Calculated properties

We ran HSE06 ΔSCF on r²SCAN geometries on a pair made of Cd at the In position and N at the P position in zinc-blende indium phosphide (charge -1, atom: Cd with 1 N at 2.30 Å and 3 P at 2.59 Å, part of the defect) (remark: such values missed their lab check, which had only other elements; one k-point can split like atoms by about 0.3 eV) and found that its Cd 3d core-level shift with respect to Cd_In in the -1 charge state is 0.09 eV.
We ran HSE06 ΔSCF on r²SCAN geometries on a pair made of As at the Te position and P at the Te position in zinc-blende cadmium telluride (charge +2, atom: Cd with 1 P at 2.50 Å and 2 Te at 2.78 to 2.79 Å, 2.5 Å from the defect) (remark: such values missed their lab check, which had only other elements) and found that its Cd 3d core-level shift relative to the perfect crystal is 0.75 eV.